Mo5Ge3 (space group I4/mcm), r2SCAN structure | HSE06 | ρλ along the a axis at constant λ 19.5 ×10⁻¹⁶ Ω m² | ρλ along the c axis at constant λ 15.5 ×10⁻¹⁶ Ω m² | resistivity scaling figure of merit ρλ (constant-λ approximation, from orientation-averaged σ) 17.9 ×10⁻¹⁶ Ω m²
CaAg (space group Cmcm), r2SCAN structure, axes a < c < b | HSE06 | ρλ along the a axis at constant λ 18.0 ×10⁻¹⁶ Ω m² | (ρ₀λ)_b, constant mean free path 15.1 ×10⁻¹⁶ Ω m² | ρλ along the c axis at constant λ 10.2 ×10⁻¹⁶ Ω m² | resistivity scaling figure of merit ρλ (constant-λ approximation, from orientation-averaged σ) 13.7 ×10⁻¹⁶ Ω m²
B4Ir3Sc (space group P6_3/m, #176), geometry optimized at the r²SCAN level | LAK | ρλ along the a axis at constant λ 63.2 ×10⁻¹⁶ Ω m² | ρλ along the c axis at constant λ 46.8 ×10⁻¹⁶ Ω m² | resistivity scaling figure of merit ρλ (constant-λ approximation, from orientation-averaged σ) 56.6 ×10⁻¹⁶ Ω m²
Hf2Ni2Sn (space group P4/mbm) | r2SCAN+SOC (remark: not checked against measurements; the phonons aren't converged; the lattice has imaginary phonons at 295 K in one or more functionals) | ρλ along the a axis at constant λ 40.8 ×10⁻¹⁶ Ω m² | ρλ along the c axis at constant λ 8.00 ×10⁻¹⁶ Ω m² | ρλ averaged over directions at constant λ 17.2 ×10⁻¹⁶ Ω m²
CuLaSi (space group P6_3/mmc, #194), geometry optimized at the r²SCAN level | r2SCAN | ρλ along the a axis at constant λ 31.5 ×10⁻¹⁶ Ω m² | ρλ along the c axis at constant λ 73.7 ×10⁻¹⁶ Ω m² | resistivity scaling figure of merit ρλ (constant-λ approximation, from orientation-averaged σ) 38.9 ×10⁻¹⁶ Ω m²
Cu6S4Tl (space group I4/mmm, #139), geometry optimized at the r²SCAN level | r2SCAN+SOC | ρλ along the a axis at constant λ 26.3 ×10⁻¹⁶ Ω m² | ρλ along the c axis at constant λ 144 ×10⁻¹⁶ Ω m² | resistivity scaling figure of merit ρλ (constant-λ approximation, from orientation-averaged σ) 36.2 ×10⁻¹⁶ Ω m²
platinum digermanide (space group Pnnm, #58), r2SCAN-relaxed structure, c < a < b | LAK | ρλ along the a axis at constant λ 21.7 ×10⁻¹⁶ Ω m² | (ρ₀λ)_b, constant mean free path 13.8 ×10⁻¹⁶ Ω m² | ρλ along the c axis at constant λ 19.2 ×10⁻¹⁶ Ω m² | resistivity scaling figure of merit ρλ (constant-λ approximation, from orientation-averaged σ) 17.6 ×10⁻¹⁶ Ω m²
CaCu2Ge2 (space group I4/mmm, #139), geometry optimized at the r²SCAN level | r2SCAN | ρλ along the a axis at constant λ 14.7 ×10⁻¹⁶ Ω m² | ρλ along the c axis at constant λ 9.64 ×10⁻¹⁶ Ω m² | resistivity scaling figure of merit ρλ (constant-λ approximation, from orientation-averaged σ) 12.5 ×10⁻¹⁶ Ω m²
RhTi2 (space group I4/mmm, #139) | r2SCAN+SOC (remark: not checked against measurements) | ρλ along the a axis at constant λ 12.9 ×10⁻¹⁶ Ω m² | ρλ along the c axis at constant λ 22.2 ×10⁻¹⁶ Ω m² | ρλ averaged over directions at constant λ 15.0 ×10⁻¹⁶ Ω m²
CuGe6La2 (space group Amm2, #38), r²SCAN geometry, b < a < c setting | r2SCAN+SOC | ρλ along the a axis at constant λ 22.5 ×10⁻¹⁶ Ω m² | (ρ₀λ)_b, constant mean free path 19.2 ×10⁻¹⁶ Ω m² | ρλ along the c axis at constant λ 49.9 ×10⁻¹⁶ Ω m² | resistivity scaling figure of merit ρλ (constant-λ approximation, from orientation-averaged σ) 25.7 ×10⁻¹⁶ Ω m²
HfSiV (space group P4/nmm, #129), geometry optimized at the r²SCAN level | PBEsol | ρλ along the a axis at constant λ 13.3 ×10⁻¹⁶ Ω m² | ρλ along the c axis at constant λ 30.1 ×10⁻¹⁶ Ω m² | resistivity scaling figure of merit ρλ (constant-λ approximation, from orientation-averaged σ) 16.4 ×10⁻¹⁶ Ω m²
LiIr (space group P-6m2), r2SCAN structure | PBEsol | ρλ along the a axis at constant λ 5.33 ×10⁻¹⁶ Ω m² | ρλ along the c axis at constant λ 856 ×10⁻¹⁶ Ω m² | resistivity scaling figure of merit ρλ (constant-λ approximation, from orientation-averaged σ) 7.97 ×10⁻¹⁶ Ω m²
Zr3Au2Al (space group Fd-3m), r2SCAN structure | r2SCAN | product of bulk resistivity and electron mean free path, ρ₀λ, for constant mean free path 30.0 ×10⁻¹⁶ Ω m²
CsCl-type RhTi, geometry optimized at the r²SCAN level | r2SCAN (remark: the lattice has imaginary phonons at 295 K in one or more functionals) | product of bulk resistivity and electron mean free path, ρ₀λ, for constant mean free path 5.36 ×10⁻¹⁶ Ω m²
HfOsSi (space group Ima2, #46), r2SCAN-relaxed structure, c < a < b | PBEsol | ρλ along the a axis at constant λ 16.9 ×10⁻¹⁶ Ω m² | (ρ₀λ)_b, constant mean free path 66.3 ×10⁻¹⁶ Ω m² | ρλ along the c axis at constant λ 53.3 ×10⁻¹⁶ Ω m² | resistivity scaling figure of merit ρλ (constant-λ approximation, from orientation-averaged σ) 32.3 ×10⁻¹⁶ Ω m²
V2C (space group Pbcn), r2SCAN structure, axes a < c < b | HSE06 | ρλ along the a axis at constant λ 20.2 ×10⁻¹⁶ Ω m² | (ρ₀λ)_b, constant mean free path 31.9 ×10⁻¹⁶ Ω m² | ρλ along the c axis at constant λ 19.4 ×10⁻¹⁶ Ω m² | resistivity scaling figure of merit ρλ (constant-λ approximation, from orientation-averaged σ) 22.6 ×10⁻¹⁶ Ω m²
NiP3W2 (space group C2/m, #12), crystal structure from r²SCAN, cell edges b, c, a in order of increasing length | PBEsol | resistivity scaling figure of merit ρλ (constant-λ approximation, from orientation-averaged σ) 21.4 ×10⁻¹⁶ Ω m²
1T-platinum ditelluride, geometry optimized at the r²SCAN level | LAK (remark: without dispersion, so weakly bound layers or chains may lie too far apart) | ρλ along the a axis at constant λ 27.2 ×10⁻¹⁶ Ω m² | ρλ along the c axis at constant λ 23.3 ×10⁻¹⁶ Ω m² | resistivity scaling figure of merit ρλ (constant-λ approximation, from orientation-averaged σ) 25.8 ×10⁻¹⁶ Ω m²
SrAu2Sn2 (space group P4/nmm), r2SCAN structure | LAK | ρλ along the a axis at constant λ 13.4 ×10⁻¹⁶ Ω m² | ρλ along the c axis at constant λ 23.7 ×10⁻¹⁶ Ω m² | resistivity scaling figure of merit ρλ (constant-λ approximation, from orientation-averaged σ) 15.7 ×10⁻¹⁶ Ω m²
As2Cu4K (space group R-3m, #166), geometry optimized at the r²SCAN level | HSE06 | ρλ along the a axis at constant λ 14.7 ×10⁻¹⁶ Ω m² | ρλ along the c axis at constant λ 3920 ×10⁻¹⁶ Ω m² | resistivity scaling figure of merit ρλ (constant-λ approximation, from orientation-averaged σ) 22.1 ×10⁻¹⁶ Ω m²
NiSi3Sr (space group I4mm, #107), geometry optimized at the r²SCAN level | LAK | ρλ along the a axis at constant λ 13.6 ×10⁻¹⁶ Ω m² | ρλ along the c axis at constant λ 22.3 ×10⁻¹⁶ Ω m² | resistivity scaling figure of merit ρλ (constant-λ approximation, from orientation-averaged σ) 15.6 ×10⁻¹⁶ Ω m²
PdSc2 (space group Fd-3m, #227), geometry optimized at the r²SCAN level | r2SCAN (remark: it has a gap, or nearly one, in some functional, so may be no metal) | product of bulk resistivity and electron mean free path, ρ₀λ, for constant mean free path 63.2 ×10⁻¹⁶ Ω m²
SrZn11 (space group I4_1/amd, #141), geometry optimized at the r²SCAN level | LAK | ρλ along the a axis at constant λ 23.3 ×10⁻¹⁶ Ω m² | ρλ along the c axis at constant λ 27.5 ×10⁻¹⁶ Ω m² | resistivity scaling figure of merit ρλ (constant-λ approximation, from orientation-averaged σ) 24.5 ×10⁻¹⁶ Ω m²
HfCoAs (space group Pnma), r2SCAN structure, axes b < a < c | r2SCAN+SOC (remark: its Fermi surface is small, so slight doping could change this greatly) | ρλ along the a axis at constant λ 263 ×10⁻¹⁶ Ω m² | (ρ₀λ)_b, constant mean free path 143 ×10⁻¹⁶ Ω m² | ρλ along the c axis at constant λ 230 ×10⁻¹⁶ Ω m² | resistivity scaling figure of merit ρλ (constant-λ approximation, from orientation-averaged σ) 198 ×10⁻¹⁶ Ω m²
fluorite-type Ga2Pt | RPBE (remark: not checked against measurements) | product of bulk resistivity and electron mean free path, ρ₀λ, for constant mean free path 8.35 ×10⁻¹⁶ Ω m²
CuGe4Hf2 (space group Cmcm, #63), r2SCAN-relaxed structure, c < a < b | r2SCAN+SOC | ρλ along the a axis at constant λ 17.5 ×10⁻¹⁶ Ω m² | (ρ₀λ)_b, constant mean free path 50.0 ×10⁻¹⁶ Ω m² | ρλ along the c axis at constant λ 20.4 ×10⁻¹⁶ Ω m² | resistivity scaling figure of merit ρλ (constant-λ approximation, from orientation-averaged σ) 23.8 ×10⁻¹⁶ Ω m²
antiperovskite CTlY3, geometry optimized at the r²SCAN level | r2SCAN (remark: its Fermi surface is small, so slight doping could change this greatly) | product of bulk resistivity and electron mean free path, ρ₀λ, for constant mean free path 375 ×10⁻¹⁶ Ω m²
cubic BaNbO3, geometry optimized at the r²SCAN level | PBEsol | product of bulk resistivity and electron mean free path, ρ₀λ, for constant mean free path 15.3 ×10⁻¹⁶ Ω m²
GeILa (space group P-3m1, #164), geometry optimized at the r²SCAN level | r2SCAN+SOC (remark: without dispersion, so weakly bound layers or chains may lie too far apart) | ρλ along the a axis at constant λ 25.8 ×10⁻¹⁶ Ω m² | ρλ along the c axis at constant λ 2240 ×10⁻¹⁶ Ω m² | resistivity scaling figure of merit ρλ (constant-λ approximation, from orientation-averaged σ) 38.4 ×10⁻¹⁶ Ω m²
P7Pd9Zr5 (space group Amm2, #38), crystal structure from r2SCAN, cell edges a, c, b in order of increasing length | r2SCAN | ρλ along the a axis at constant λ 51.7 ×10⁻¹⁶ Ω m² | (ρ₀λ)_b, constant mean free path 78.5 ×10⁻¹⁶ Ω m² | ρλ along the c axis at constant λ 43.3 ×10⁻¹⁶ Ω m² | resistivity scaling figure of merit ρλ (constant-λ approximation, from orientation-averaged σ) 54.4 ×10⁻¹⁶ Ω m²
NbRh (space group P2/m, #10) | HSE06 (remark: not checked against measurements; the lattice has imaginary phonons at 295 K in one or more functionals; this method has a lower state, which isn't used) | ρλ product (constant mean free path), xx, along a 7.13 ×10⁻¹⁶ Ω m² | ρλ product (constant mean free path), yy, along b 6.64 ×10⁻¹⁶ Ω m² | (ρλ)_zz, constant mean free path 12.3 ×10⁻¹⁶ Ω m² | resistivity–mean free path product ρλ, xz component, constant-λ approximation -0.474 ×10⁻¹⁶ Ω m² | ρλ averaged over directions at constant λ 8.04 ×10⁻¹⁶ Ω m²
AlZr3 (space group Pm-3m, #221) | r2SCAN (remark: not checked against measurements) | product of bulk resistivity and electron mean free path, ρ₀λ, for constant mean free path 14.6 ×10⁻¹⁶ Ω m²